## 4H-silicon carbide, Sc_Si–Si_C center, 4H polytype, charge +1, on the Si site with 4 C at 1.88 to 1.89 Å and the C site with 4 Si at 1.88 to 1.90 Å, atom: Si with 2 C at 2.02 to 2.46 Å, 3 Si at 2.10 to 2.22 Å and 1 Sc at 2.58 Å, part of the defect
r2SCAN ΔSCF results
remark: such values missed their lab check; the frozen core may make Si's shifts 10 to 20% too large
Si 2p BE shift referenced to the mean over Si sites in the pristine host: -0.45 eV
initial-state Si 2p binding-energy shift with respect to the Si site average in the pristine crystal: 0.10 eV
screening contribution to the Si 2p binding-energy shift vs. the silicon site average in the pristine crystal: -0.55 eV

## Al0.25Ga0.75N(0001) with an overlayer of Al2O3, Ga atom (bonded to 3 N at 1.97 to 2.02 Å; 1.9 Å from the defect's centre; 3.4 Å into the Al0.25Ga0.75N from the interface at the Ga face (0001) of Al0.25Ga0.75N) at an N vacancy (charge 0; spin moment 1 μB; 4.0 Å into the Al0.25Ga0.75N from the interface at the Ga face (0001) of Al0.25Ga0.75N) in a stack
PBEsol ΔSCF on HSE06 geometries results
remark: atoms' shifts narrowly missed their lab check; one small model of the interface; the glass has partly ordered; the mean of any spin-split line
ΔBE (Ga 2p, same atom, with defect minus without): -0.38 eV